## Au2 Ho7 Te2 (space group C2/m)
DFT (r2SCAN) results
permittivity at 633 nm (ε1): -1.4
permittivity at 633 nm (ε2): 13

## Al2 C1 (space group P-3m1)
DFT (r2SCAN) results
permittivity at 633 nm (ε1): 7.4
permittivity at 633 nm (ε2): 12

## TmRe2 (space group P63/mmc)
DFT (r2SCAN) results
permittivity at 633 nm (ε1): -7.5
permittivity at 633 nm (ε2): 31

## Ag1 F2 Mn1 Se1 (space group P4/mmm)
DFT (r2SCAN) results
permittivity at 633 nm (ε1): -0.42
permittivity at 633 nm (ε2): 0.41

## Au1 Ba2 Pd1 (space group P21/m)
DFT (r2SCAN) results
permittivity at 633 nm (ε1): 0.69
permittivity at 633 nm (ε2): 12

## As1 Cu3 Se4 (space group P-43m)
DFT (r2SCAN) results
permittivity at 633 nm (ε1): 5.0
permittivity at 633 nm (ε2): 7.6

## In1 Ir2 Mg8 (space group Cm)
DFT (r2SCAN) results
permittivity at 633 nm (ε1): -8.4
permittivity at 633 nm (ε2): 18

## diindium selenide (In2Se) (space group Cmcm)
r2SCAN+rVV10 results
permittivity at 633 nm (ε1): 4.3
permittivity at 633 nm (ε2): 24

## Hf1 Ni7 (space group Fm-3m)
DFT (r2SCAN) results
permittivity at 633 nm (ε1): -5.7
permittivity at 633 nm (ε2): 21

## Ag6 Ba2 Zn3 (space group P-62m)
DFT (r2SCAN) results
permittivity at 633 nm (ε1): -15
permittivity at 633 nm (ε2): 20

## Ba7 Br2 O15 Ru4 (space group R-3m)
DFT (r2SCAN) results
permittivity at 633 nm (ε1): 4.1
permittivity at 633 nm (ε2): 0.42

## Bi2 Ga2 In5 (space group Cmce)
r2SCAN+rVV10 results
permittivity at 633 nm (ε1): -32
permittivity at 633 nm (ε2): 28

## NbRhIrGa (space group I-4m2)
DFT (r2SCAN) results
permittivity at 633 nm (ε1): 15
permittivity at 633 nm (ε2): 24

## Pt1 Rh2 Zr1 (space group P4/mmm)
DFT (r2SCAN) results
permittivity at 633 nm (ε1): 6.9
permittivity at 633 nm (ε2): 17

## Cu5Ga3 (space group Cmmm)
DFT (r2SCAN) results
permittivity at 633 nm (ε1): -21
permittivity at 633 nm (ε2): 18

## B6 Sc2 Zr1 (space group P6/mmm)
DFT (r2SCAN) results
permittivity at 633 nm (ε1): 11
permittivity at 633 nm (ε2): 7.0

## As1 Ba1 Pd3 (space group P4/nmm)
DFT (r2SCAN) results
permittivity at 633 nm (ε1): 2.5
permittivity at 633 nm (ε2): 19

## B6 Ru1 Tm2 (space group Pbam)
DFT (r2SCAN) results
permittivity at 633 nm (ε1): 15
permittivity at 633 nm (ε2): 18

## Sc2ZnP (space group Amm2)
DFT (r2SCAN) results
permittivity at 633 nm (ε1): 3.8
permittivity at 633 nm (ε2): 8.9

## Ca1 Ga1 Pd1 (space group P-62m)
DFT (r2SCAN) results
permittivity at 633 nm (ε1): -10
permittivity at 633 nm (ε2): 12

## Mo3 W4 (space group C2/m)
DFT (r2SCAN) results
permittivity at 633 nm (ε1): 5.0
permittivity at 633 nm (ε2): 29

## Pd8Sb (space group I4/mmm)
DFT (r2SCAN) results
permittivity at 633 nm (ε1): -12
permittivity at 633 nm (ε2): 20

## C2 Co1 Th1 (space group Amm2)
DFT (r2SCAN) results
permittivity at 633 nm (ε1): 10
permittivity at 633 nm (ε2): 17

## Al1 Hf1 Ni1 Pd1 (space group P63mc)
DFT (r2SCAN) results
permittivity at 633 nm (ε1): 3.3
permittivity at 633 nm (ε2): 10

## Ba1 Cu1 P2 (space group Cmcm)
DFT (r2SCAN) results
permittivity at 633 nm (ε1): 3.1
permittivity at 633 nm (ε2): 6.0

## Co2 Ga1 Mo1 (space group Fm-3m)
DFT (r2SCAN) results
permittivity at 633 nm (ε1): 42
permittivity at 633 nm (ε2): 38

## Ca3 Sc1 Sn12 (space group P4/mmm)
DFT (r2SCAN) results
permittivity at 633 nm (ε1): -28
permittivity at 633 nm (ε2): 23

## Ga1 Ge1 Ni4 (space group Pmc21)
DFT (r2SCAN) results
permittivity at 633 nm (ε1): -5.7
permittivity at 633 nm (ε2): 17

## YTh2B6C3 (space group P6/mmm)
DFT (r2SCAN) results
permittivity at 633 nm (ε1): 2.5
permittivity at 633 nm (ε2): 13

## Al3 Mg3 Pd1 Sn2 (space group P-62m)
DFT (r2SCAN) results
permittivity at 633 nm (ε1): -2.6
permittivity at 633 nm (ε2): 38

## O12 Po1 Tl6 (space group R-3)
DFT (r2SCAN) results
permittivity at 633 nm (ε1): 6.5
permittivity at 633 nm (ε2): 2.7

## BaCuAgSn2 (space group I-4m2)
DFT (r2SCAN) results
permittivity at 633 nm (ε1): 1.8
permittivity at 633 nm (ε2): 14